PET-OMat-S (machine-learned potential) gives AlCo$_{7}$Nb$_{3}$Ti (R3m) an average volume per atom of 12.9 Å3/atom. PBEsol gives Zn$_{3}$CuPt$_{4}$ (I4/mmm) (+3% equibiaxial strain in (110)) a calculated bandgap energy of 0.00 eV. rVV10 gives Te$_{2}$AsPCl$_{2}$ (Cm) an average volume per atom of 26.6 Å3/atom. rVV10 predicts that 6R-TaSe2 (R3m) has a density of states within about 0.2 eV of the Fermi energy of 0.670 states/eV per atom. PBEsol gives NbHfCS (P3m1) an E$_{f}$ of -1.20 eV per atom. PET-OMat-S (machine-learned potential) gives Cu$_{5}$NiRh (Cm) an average volume per atom of 12.0 Å3/atom. PBEsol+SOC predicts that NiAlNa$_{2}$O$_{4}$ (P2/m) (under 2 GPa pressure) (remark: not the ground state) has a magnetic moment of 0.00 μB/atom. SCAN+rVV10 gives Re$_{4}$W$_{2}$Ti (I4mm) an average volume per atom of 14.9 Å3/atom. DD-RSH-CAM predicts that C$_{4}$H$_{12}$I$_{4}$N$_{2}$ (P$\bar{1}$) (under 8 GPa pressure) has a calculated lowest direct bandgap of 2.842 eV. AM05 predicts that Sr2Ir2GeSi (P4mm) has a density of states within about 0.2 eV of the Fermi energy of 0.525 states/eV per atom. r2SCAN predicts that Pd$_{5}$Ti$_{3}$ (P4/mmm) (+2.4% axial strain along [100] at fixed cross-section) has a mean nearest-neighbor separation of 2.680 Å, a minimum distance from Pd to its nearest neighbors of 2.630 Å and a maximum distance from Pd to its first-shell neighbors of 3.353 Å. r2SCAN predicts that RuBa$_{2}$N$_{2}$ (I4/mmm) (remark: doubtful: differences from other cells or methods may come from unequal k-meshes, smearings or other settings) has a G$_{VRH}$ of 25.83 GPa, an E$_{VRH}$ of 67.95 GPa, a C$_{11}$ of 96.56 GPa, a C$_{12}$ of 42.53 GPa, a C$_{13}$ of 39.84 GPa and a C$_{33}$ of 115.1 GPa. optPBE-vdW gives CoMnCaBaO$_{5}$ (I4/mmm) (uniaxial [001] strain of +2%) a magnetic moment of 0.53 μB/atom. LDA gives AuVTi$_{2}$ (P4/mmm) (remark: doubtful: it includes the strain energy of another functional's geometry) a ΔE (vs. P42/mmc phase) of 26.11 meV atom⁻¹. LDA predicts that C$_{12}$H$_{32}$N$_{2}$O$_{9}$ (C2) (remark: doubtful: it includes the strain energy of another functional's geometry) has an E$_{f}$ of -0.58 eV per atom. r2SCAN gives FeO$_{2}$Br (C2/m) (in the FeO$_{2}$I lattice) a mean nearest-neighbor separation of 2.110 Å and a mean bond length between the Br site and its 2 nearest neighbours of 2.134 Å.